DFT results

| Crystal | System | Method | Remark | Formation energy with Fermi level at valence band top (charge +1) [eV] | Formation energy with Fermi level at valence band top (charge 0) [eV] | Formation energy with Fermi level at valence band top (charge -1) [eV] |
|---|---|---|---|---|---|---|
| ScAlO3 perovskite | Zr substitutional on Sc (Zr_{Sc}), in the growth that favours it most | r²SCAN with HSE06 band edges | further charges may be stable | -4.16 | 1.45 | 8.87 |